formula & case & functional & remark & C_Q (e²qQ/h) of ⁷¹Ga [MHz] & quadrupole asymmetry parameter η \\
\hline
underdense amorphous InGaZnO$_4$ of density 5.24 g/cm³ & Ga atom (with a share of the trapped electrons; neighbours O at 1.88, 1.90 and 1.96 Å; nearest metal Zn at 2.51 Å; 1.62 Å from the defect) at an O vacancy (charge 0; the missing O was bonded to 2 In, 1 Ga and 1 Zn; nearest metals Ga at 1.6 Å, Zn at 1.7 Å, In at 2.5 Å, In at 3.2 Å and Ga at 3.8 Å) & HSE06 on r²SCAN geometries & such values missed their lab check; a learned potential made the glass & -21.9 & 0.58 \\